DFT results

Calculations on the trigonal lutetium fluoride(11-20) surface [No. 164] (film 5.8 angstroms in thickness) with WC yield an electron affinity of 1.30 eV.

Calculations on Sb substituting for Ni in NiAl2O4 [Fd-3m] (1 in 4) with DFT-PBEsol yield a density of states within about 0.4 eV of the Fermi level of 0.317 states/eV per atom, a spin polarisation near the Fermi level of -98.26 %, a net spin moment of the cell of 4.999 μB and a largest spin moment on one atom of 1.447 μB.

Calculations on Ti at the Sb position (6-fold site) in a sheet of Bi2Sb2S3Te3 (1 of 4 replaced) with DFT (r2SCAN) (remark: doubtful) yield an ionization potential of 5.30 eV.

With DFT-PBEsol, we obtain for the (100) surface of PtNi3Al4 [Cmmm] (8.7 Å film) a density of states within about 0.2 eV of the Fermi level of 0.501 states/eV per atom.

With DFT (LDA), we obtain for the neutral Al self-interstitial in alpha-yttrium trialuminide (24-atom cell, Al-rich growth conditions) (remark: doubtful: it includes the strain energy of another functional's geometry) a formation energy of 3.20 eV.

With PBE+D3(BJ), we obtain for a two-dimensional (2D) nanosheet of monoclinic AsP [No. 5] (1 monolayer) an ionization potential of 4.55 eV.

Calculations on the tetragonal HfSiO(100) surface [No. 129] (film 6.5 angstroms in thickness) with rev-vdW-DF2 (remark: doubtful: it includes the strain energy of another functional's geometry) yield a surface energy of 1.29 J/m².

Calculations on a neutral Sb monovacancy (8-fold site) in trigonal ZrCdSb2 [No. 156] (36-atom supercell, referenced to the pure elements) with PET-OMat-S+D3(BJ) (machine-learned potential) yield a formation energy of 1.29 eV.